First-principles data

Q: What does TASK give for H interstitial close to the Ge(001)/HfO₂ interface (3.8 Å into the amorphous HfO2 from interface 1, the upper (001) face of Ge against HfO2, bonded to 1 O at charge +1, bonded to 3 Hf at charge -1) (remark: one site in one model; one charge is only metastable; includes a wider rearrangement of the stack; its rebonding leaves an atom further out short of a bond; its depth differs with its charge; the same calculation in HSE06 missed its lab check)?
A: The energy of the +1/0 charge transition level above the valence-band maximum of germanium is 2.01 eV and the energy of the +1/-1 charge transition level above the valence-band maximum of germanium is 1.02 eV.

Q: What does r2SCAN give for a Ga atom (bonded to 5 O; to 4 O without the defect; 3.82 Å from the defect) at interstitial H (charge -1; as H on metal; nearest metals Zn at 1.6 Å, Zn at 2.2 Å, Zn at 2.4 Å, Zn at 2.8 Å and Ga at 2.8 Å) in amorphous gallium zinc oxide with an atomic Ga:Zn ratio of 1:1 (remark: not checked against measurements; a learned potential made the glass; usually not the lowest form at this charge; includes a lasting rearrangement of the glass; without the cell's charged background, about 0.2 eV higher per unit of positive charge; with the core hole its sign may differ)?
A: The Ga 1s binding energy shift without final-state effects, relative to the Ga average in the defect-free film is 0.22 eV and the defect-induced initial-state shift in the Ga 1s binding energy of the same atom is 0.09 eV.

Q: What does DD-PBE0 on r²SCAN geometries give for an extra Pd atom in amorphous Si3N4 (charge +2, Fermi level at mid-gap, mean over cells' lowest sites) (remark: not checked against measurements; a learned potential made the glass; the guest binds to a flaw of the glass in some cells; the glass settled further in some cells)?
A: The solution energy (atomic Pd reference) is -0.17 eV.

Q: What does r²SCAN molecular dynamics give for the recoil ejection of AlBr from the surface of clean Al(111) + 4.8 Br/nm² (kick along the outward normal to the group AlBr as a whole with ligands that it shared with its neighbours, which has 7 Al-Al and 1 Br-Al bonds to the surface and whose Al lies 3.38 Å below the highest atom, 0.83 nm² cell at 0 K) (remark: not checked against measurements)?
A: The est. post-escape outward K.E. of AlBr (recoil energy 3.276 eV) is 0.07 eV, the est. post-escape outward K.E. of AlBr (recoil energy 3.357 eV) is 0.17 eV, the est. post-escape outward K.E. of AlBr (recoil energy 3.607 eV) is 0.43 eV and the est. post-escape outward K.E. of AlBr (recoil energy 4.275 eV) is 0.95 eV.

Task: estimate the ωB97M-V/SMD//B3LYP-D4 result for the reaction Si(SiH₃)(OH)₂-SiH₃ + HF₂⁻ (Si-Si cleavage, aqueous, Si cluster model) (6 additional explicit H₂O, etchant at 1 mol L⁻¹, associative reaction path) (remark: this method missed its lab check).
Answer: ΔG of the product complex vs. separated reactants (25 °C) -110.1 kJ/mol

Q: What does G0W0@ωB97X-D3(BJ)//ωB97X-D3(BJ) give for gaseous TeCl(SMe) (name: chloro(methanethiolato)tellurium) (remark: not checked against measurements)?
A: The IE of occupied level 8, numbered from the top with degenerate levels merged is 15.4 eV, the IE of occupied level 9, numbered from the top with degenerate levels merged is 18.7 eV, the IE of occupied level 10, numbered from the top with degenerate levels merged is 21.6 eV, the IE of occupied level 11, numbered from the top with degenerate levels merged is 24.6 eV and the IE of occupied level 12, numbered from the top with degenerate levels merged is 25.1 eV.

Task: estimate the r2SCAN result for P-4m2 GaAlAs₂ with 3.4×10²⁰ S atoms/cm³ occupying 1.56% of the As positions (ordered-alloy model without spin-orbit coupling, periodic arrangement of neutral dopant atoms, undoped bulk r2SCAN cell dimensions) (remark: not checked against measurements).
Answer: E_V(doped) − E_V(undoped) with the host cores aligned -0.031 eV, spectral weight retained by the valence band edge 98 %, atom-projected weight of S at the valence band edge E_V 0.4 %, conduction-band shift ΔE_c relative to the undoped crystal, aligned at the host cores -0.052 eV, unfolded spectral weight of the conduction band minimum 96 % and S character of the CBM 1.7 %

Q: What does rev-vdW-DF2 give for the band of the bend of OH bonded to Hf and Si (mixed with the Hf-O stretch of OH bonded to Hf; the lower in wavenumber of 2 such; one mode per cell) at the reacting site after the step O-Hf(C5H5)(OH)2* + H2O → O-Hf(OH)3* + CpH (earlier: HfCp(NMe2)3 binds at O-H and loses NMe2 as HNMe2, then H2O replaces the grafted group's NMe2 with OH, releasing HNMe2 (twice)) on α-cristobalite SiO₂(101) with a single-silanol density of 4.9 nm⁻² (1.6 nm² surface cell) (remark: not checked against measurements; the product may have lower forms; less sure, as it couples to atoms that were held)?
A: The out-of-plane IR intensity per cell is 3.2 km/mol.

Q: What does rev-vdW-DF2 give for an ordered monolayer of the phosphonic acid C11H26NO3P (R-PO(OH)2 → RPO3H* + H*, R = 11-aminoundecyl, H* on a surface anion) on bare AlN(10-10) (3.24 molecules per nm², 1 per cell) (remark: this kind of calculation missed its lab check; such changes were mostly too negative; protons moved, so the layer isn't quite the equation's product)?
A: The Φ_coated − Φ_uncoated (step in E_vac at zero band bending) is 0.01 eV.

Task: estimate the r²SCAN on HSE06 geometries result for Mg on Ga's site next to Mg on Ga's site in zinc-blende GaP [F-43m] (charge -1, spin 1/2, about C2v symmetry, nucleus: P with 3 Ga at 2.33 to 2.35 Å and 1 Mg at 2.48 Å, 3.89 Å from the atom with the most spin, mean of 2 alike) (remark: probably depends on the cell's size; the isotropic part lacks core polarization).
Answer: ³¹P Fermi contact hyperfine constant 52.6 MHz and ³¹P anisotropic hyperfine coupling constant b (A∥ = a + 2b) 31.9 MHz

Task: estimate the optB86b-vdW result for a monolayer of MgBr₂ stacked on an identically oriented ZrSe₂ monolayer in the AbC AbC arrangement (site order bottom to top, uppercase = anion, coherently strained layers) (remark: not checked against measurements).
Answer: out-of-plane potential difference (top minus bottom, in vacuum) 144.8 mV, wavenumber of the rigid-layer shear mode 15.9 1/cm and ω_LBM (rigid layers) 31.5 1/cm

Q: What does DD-RSH-CAM give for a calcium-on-molybdenum substitution in rhombohedral MoS₂ (remark: a further charge may be stable)?
A: The highest stable defect charge state is 0.00 e.

Task: estimate the LAK on r²SCAN geometries result for an O atom (bonded to 2 In and 2 Zn; 3.17 Å from the defect) at an O vacancy with one H 2.6 Å away (charge -1; as H on metal; the missing O was bonded to 2 In and 1 Zn; the metals nearest to the vacant site are Zn at 1.7 Å, In at 1.7 Å, In at 1.9 Å, In at 3.2 Å and Zn at 3.7 Å) in amorphous indium zinc oxide with an atomic In:Zn ratio of 1:2 (remark: such values missed their lab check; a learned potential made the glass; metals trap two of the electrons, and in HSE06 such forms are almost never as stable as charge +1; the sign means little, as η is near 1).
Answer: C_Q (e²qQ/h) of ¹⁷O 0.99 MHz

Task: estimate the HSE06 result for a silicon vacancy close to the Si(001)/Si₂N₂O interface (3.5 Å into the Si from interface 2, at a site bonded to 4 Si) (remark: one site in one model; includes a wider rearrangement of the stack; the carrier is trapped on other atoms nearby; this method missed its lab check).
Answer: energy of the -1/-2 charge transition level above the valence-band maximum of silicon 0.97 eV, (-1/-2) charge transition level below the CBM of Si 0.15 eV, Fermi level above the amorphous Si₂N₂O VBM at which charge states -1 and -2 have equal formation energy 2.77 eV and (-1/-2) charge transition level below the CBM of amorphous Si₂N₂O 2.24 eV

Task: estimate the r²SCAN-D4/SMD//B3LYP-D4 with no outer waters and a literature proton hydration energy result for the redox couple [GeF(OH)₃(H₂O)] + 2 e⁻ ⇌ [GeOF(OH)]²⁻ + 2 H₂O (aq) (remark: the same calculation in ωB97M-V/SMD missed its lab check; the method's mean absolute error on like measurements is 0.26 V).
Answer: E⁰ vs. standard hydrogen electrode -1.21 V

Q: What does r2SCAN give for Sc-doped monoclinic ZrO₂ (P21/c) with 6.25% of cation sites doped, charge-compensating O vacancies on 1.56% of O sites and uncompensated O vacancies on a further 3.12% (σ = 0, single SQS configuration, Zr₃₀Sc₂O₆₁) (remark: not checked against measurements)?
A: The relative energy (polar Pca2_1 phase = 0) is -42.0 meV per formula unit.

Task: estimate the r²SCAN+rVV10 result for CH4 adsorbed on bare β-Si3N4(10-10) (coverage 0.76 per nm², intact).
Answer: closest-contact distance between adsorbate H and surface Si atoms not bonded to each other 2.25 Å and largest Δd(C-H) on adsorption 0.015 Å

Q: What does optB88-vdW//rev-vdW-DF2 give for HCHO(ad) → HCO(ad) + H(ad) on Cp/Mo(110) (Cp precoverage 2.3 × 10¹⁴ cm⁻²) (supercell area of 1.75 nm²) (remark: not checked against measurements)?
A: The Δ_rE for separately adsorbed species is -0.36 eV.

Task: estimate the ωB97M-V//ωB97X-D3(BJ) result for gaseous Pt(CO)3(py) (name: tricarbonyl(pyridine)platinum).
Answer: Pt 5d character of the vertically ionized orbital 56 %, N 2p character of the vertically ionized orbital 16 %, C 2p character of the vertically ionized orbital 9 %, O 2p character of the vertically ionized orbital 5 %, Pt 6s character of the vertically ionized orbital 4 % and RMS radius of the vertically ionized orbital 1.8 Å

Task: estimate the PBEsol + non-self-consistent spin-orbit coupling on rescaled r²SCAN geometries result for an unsupported (112) film with a thickness of 3.05 nm, made of HfAl₃ [No. 139] (TiAl3-type structure, 13 atomic layers, 300 K, conduction along [1-10]) (remark: not checked against measurements).
Answer: ballistic conductance per unit width for a Fermi level shift of -0.2 eV 12.0 G₀/nm, ballistic conductance per unit width for a Fermi level shift of -0.1 eV 11.4 G₀/nm, ballistic conductance per unit width for a Fermi level shift of +0.1 eV 11.4 G₀/nm and ballistic conductance per unit width for a Fermi level shift of +0.2 eV 10.2 G₀/nm

Q: What does collision-limit rate theory on ωB97M-V//ωB97X-D3(BJ) give for the gas-phase conversion of Sc(CH₃O)Br₂ to Sc(CH₃O)₂Br via protonolysis by CH₃OH with release of HBr (remark: this method missed its lab check on rates; no saddle was found, and the real rate may be far lower; the pair may be trapped as a complex)?
A: The log10 of an upper bound on the fraction of collisions that lead to reaction at 100 °C in the high-pressure limit is -4.6, the log10 of an upper bound on the fraction of collisions that lead to reaction at 200 °C in the high-pressure limit is -3.8, the log10 of an upper bound on the fraction of collisions that lead to reaction at 300 °C in the high-pressure limit is -3.3 and the log10 of an upper bound on the fraction of collisions that lead to reaction at 400 °C in the high-pressure limit is -2.9.

Task: estimate the r2SCAN result for an additional O atom in a-Ta₃₉Al₁₄N₄₇ (one cell, migration-limiting saddle on the easiest endless route, neighbours Al 1.90 Å, Al 1.94 Å, Ta 1.99 Å, zero-point energy not included) (remark: not checked against measurements; an unconverged hop may be higher; for H in metallic glasses such barriers are mostly above the measured ones; a learned potential made the glass).
Answer: E_a per atom for permeation from triplet O₂(g) -2.24 eV

Q: What does rev-vdW-DF2 on r²SCAN+rVV10 geometries give for one Sc atom on free-standing monolayer 1T-PtSe2 with one Pt vacancy (remark: the same calculation in r2SCAN+rVV10 missed its lab check; may not be converged; the atom pulls one of the sheet's from its place)?
A: The relative energy of the permeation transition state (reference: isolated atom) is -5.54 eV and the ΔE_TS for passing through the sheet (ref. adatom on pristine sheet) is -1.31 eV.

Task: estimate the r²SCAN+rVV10 result for an F atom (bonded to S; F-S 1.57 Å; one of 2 alike) of intact adsorbed SF4 on amorphous HfO2 with 6.7 OH per nm² (coverage 0.84 per nm²) (remark: one small patch, and a learned potential made the glass).
Answer: perpendicular height above the outermost heavy atom of the adsorbate-free substrate 0.2 Å